- NaSb7Te2 in R-3m: r2SCAN+rVV10, for the best-conducting or the mean polarisation (remark: above a zero of ε1 at 5.33 eV that is too damped to count) energy of the lowest-lying plasmon mode for the most conducting or the mean polarization 15.97 eV
- Ca2ZnGa2 in Cmcm: r2SCAN, for the best-conducting or the mean polarisation energy of the lowest-lying plasmon mode for the most conducting or the mean polarization 12.48 eV
- BaCu2As2 in I4/mmm, wavelength: 555, thickness: 10: PBEsol, for the best-conducting or the mean polarisation (remark: above a zero of ε1 at 1.35 eV that is too damped to count) energy of the lowest-lying plasmon mode for the most conducting or the mean polarization 12.42 eV
- YScSe2 in P-3m1: r2SCAN, for the best-conducting or the mean polarisation energy of the lowest-lying plasmon mode for the most conducting or the mean polarization 18.28 eV
- Hf3TiC2Cl4 in P3m1: r2SCAN+rVV10, for the best-conducting or the mean polarisation energy of the lowest-lying plasmon mode for the most conducting or the mean polarization 22.38 eV
- LiZrPt2 in P4/mmm: r2SCAN, for the best-conducting or the mean polarisation (remark: above a zero of ε1 at 1.22 eV that is too damped to count) energy of the lowest-lying plasmon mode for the most conducting or the mean polarization 11.38 eV
- YSbTe in P4/nmm: r2SCAN+rVV10, for the best-conducting or the mean polarisation energy of the lowest-lying plasmon mode for the most conducting or the mean polarization 16.42 eV
- ScCuAsP in P4/nmm: r2SCAN+rVV10, for the best-conducting or the mean polarisation (remark: above a zero of ε1 at 2.32 eV that is too damped to count) energy of the lowest-lying plasmon mode for the most conducting or the mean polarization 18.33 eV
- CaIr2Si2 in I4/mmm, wavelength: 800, thickness: 10: PBEsol, for the best-conducting or the mean polarisation (remark: above a zero of ε1 at 2.11 eV that is too damped to count) energy of the lowest-lying plasmon mode for the most conducting or the mean polarization 17.65 eV
- LuMo6S8 in R-3: r2SCAN, for the best-conducting or the mean polarisation (remark: above a zero of ε1 at 0.55 eV that is too damped to count) energy of the lowest-lying plasmon mode for the most conducting or the mean polarization 21.90 eV
- Ba2TiNbO6 in Fm-3m: r2SCAN, for the best-conducting or the mean polarisation energy of the lowest-lying plasmon mode for the most conducting or the mean polarization 1.55 eV
- Lu3Ni2B2N3 in I4/mmm: r2SCAN, for the best-conducting or the mean polarisation energy of the lowest-lying plasmon mode for the most conducting or the mean polarization 19.14 eV